Simulation summary

Task: estimate the HSE result for an O atom (bonded to 1 Si at 1.60 Å and 1 Hf at 1.96 Å with an angle of 146°; 0.7 Å into the amorphous HfO2 from the SiO2/HfO2 interface nearest the channel's lower face) in a stack of HfO2/SiO2 on Si(001) (model 2) (remark: one small model of the interface).
Answer: q_IAO(O) in the ground state -0.87 e

Q: What does RPBE//r2SCAN+rVV10 give for the reaction Zn* + SnCl4(g) → [1 Sn in Zn's place, with 2 Cl adsorbed]* + ZnCl2(g) at a top Zn atom (originally bonded to 3 O) on bare wurtzite ZnO(10-10) (1.34 nm² cell) (remark: not checked against measurements)?
A: The energy of reaction for the conversion is -1.10 eV.

Task: estimate the r²SCAN result for an extra La atom in hydrogenated amorphous silicon carbonitride (SiCN:H) with 39% H (charge 0, mean over cells' lowest sites) (remark: not checked against measurements; the glass is a bond-switching model).
Answer: insertion energy relative to bulk La -0.25 eV and solution energy referenced to the isolated La atom -4.18 eV

Task: estimate the r²SCAN result for the C11b MoSi2(110) / 2 atomic planes of rock-salt TiN(001) / C11b MoSi2(110) junction (listed from the bottom up, matched at 6:12:6 surface cells, strained by up to 2.5%, each crystal's close-packed rows turned from the last one's by 3° then 3°) (remark: an idealized interface).
Answer: interfacial separation between TiN and the underlying MoSi2 2.60 Å, minimum Si–N separation across the lower MoSi2/TiN interface 2.73 Å, minimum Si–Ti separation across the lower MoSi2/TiN interface 2.57 Å, minimum Mo–N separation across the lower MoSi2/TiN interface 2.32 Å and minimum Mo–Ti separation across the lower MoSi2/TiN interface 2.87 Å